Calculations on LaTl5Te4 (C2/m) with PBEsol yield a volume per atom of 35.6 A^3/atom.